{"formula": "AlN(10-10), with one OH on each top Al and one H on each top N, after replacing 2.2 OH per nm² by F", "case": "0.93 nm² cell", "xc": "RPBE//r2SCAN+rVV10", "remark": "the starting surface has a lower form", "modification-induced vacuum level shift, measured against the potential deep inside the slab [eV]": 0.46}
{"formula": "initially clean Si(111)-(2×2) adatom–rest-atom surface after adsorption of 5.2 H atoms per nm²", "case": "1.53 nm² cell", "xc": "HSE06//r2SCAN+rVV10", "remark": "a rebuilt layer, which a real surface needn't reach; r2SCAN+rVV10 missed its lab check on level shifts", "modification-induced vacuum level shift, measured against the potential deep inside the slab [eV]": -0.07}